DFT results

CsKAsF6 (P3m1)
functional: PBEsol
bulk modulus K: 12 GPa